crystal	symmetry	theory	result
Ta3NbAu6	Amm2	r2SCAN	average distance from Ta to its 12 nearest neighbors 2.892 angstrom
TaNbCo10	C2/m	r2SCAN	average distance from Ta to its 12 nearest neighbors 2.591 angstrom; average distance from Nb to its 12 nearest neighbors 2.593 angstrom